orthorhombic Tl2TeO6 [Pbcn, orthorhombic] by r2SCAN+rVV10 => calculated density 8.95 g/cm^3, E_hull (compound itself excluded from the hull) 37 meV per atom, E_coh 3.68 eV atom⁻¹
triclinic Mn3O5 [P-1, triclinic] by r2SCAN+U => calculated density 4.91 g/cm^3, E_hull (compound itself excluded from the hull) 38 meV per atom, density of states at the Fermi level 0.24 per eV per atom
FeAsTe [P21/c] by r²SCAN => calculated density 7.98 g/cm^3, E_hull (compound itself excluded from the hull) -4 meV per atom, E_coh 3.38 eV atom⁻¹; vs experiment: density = 7.98 g/cm³ (arsenopyrite type, 298 K, X-ray density)
Ba2Sr3(BO3)3Cl [C2221] by r²SCAN => calculated density 4.40 g/cm^3, E_hull (compound itself excluded from the hull) 14 meV per atom
Cu3NiO5 [P-1] by r2SCAN+U => calculated density 5.72 g/cm^3, E_hull (compound itself excluded from the hull) 45 meV per atom
monoclinic GaHf3N5 [C2/m, monoclinic] by r²SCAN => calculated density 9.87 g/cm^3, E_hull (compound itself excluded from the hull) 30 meV per atom, E_coh 6.67 eV atom⁻¹
Sn2VO5 [P-1] by r2SCAN+U+rVV10 => calculated density 5.77 g/cm^3, E_hull (compound itself excluded from the hull) 84 meV per atom
orthorhombic La2HfO5 [Cmc2_1, orthorhombic] by r²SCAN => calculated density 7.81 g/cm^3, E_hull (compound itself excluded from the hull) 99 meV per atom, E_coh 7.25 eV atom⁻¹
monoclinic Li2Ti3VN6 [C2/m, monoclinic] by r²SCAN => calculated density 4.49 g/cm^3, E_hull (compound itself excluded from the hull) 37 meV per atom, E_coh 5.68 eV atom⁻¹, density of states at the Fermi level 0.21 per eV per atom
trigonal Y3N [P-3m1, trigonal] by r²SCAN => calculated density 4.93 g/cm^3, E_hull (compound itself excluded from the hull) 21 meV per atom, E_coh 5.25 eV atom⁻¹, density of states at the Fermi level 0.44 per eV per atom
rhombohedral Ga2Sn3O9 [R-3c, rhombohedral], nonmagnetic calculation by r2SCAN+rVV10 => calculated density 6.90 g/cm^3, E_coh 4.97 eV atom⁻¹
Sr2YAlO5 [P42/mnm] by r²SCAN => calculated density 4.55 g/cm^3, E_hull (compound itself excluded from the hull) 32 meV per atom, E_coh 6.18 eV atom⁻¹
FeTa3N6 [R-3] by r2SCAN+rVV10 => calculated density 10.25 g/cm^3, E_hull (compound itself excluded from the hull) 62 meV per atom, E_coh 6.90 eV atom⁻¹, density of states at the Fermi level 0.12 per eV per atom
monoclinic ZnHfO3 [Pc, monoclinic] by r²SCAN => calculated density 8.44 g/cm^3, E_hull (compound itself excluded from the hull) 31 meV per atom, E_coh 6.18 eV atom⁻¹
tetragonal Ta2MoC2 [I4/mmm, tetragonal] by r²SCAN => calculated density 13.23 g/cm^3, E_hull (compound itself excluded from the hull) 11 meV per atom, E_coh 7.91 eV atom⁻¹, density of states at the Fermi level 0.33 per eV per atom
rhombohedral LaV2Cu2 [R-3m, rhombohedral] by r²SCAN => calculated density 6.80 g/cm^3, E_hull (compound itself excluded from the hull) 33 meV per atom, E_coh 4.30 eV atom⁻¹, density of states at the Fermi level 0.69 per eV per atom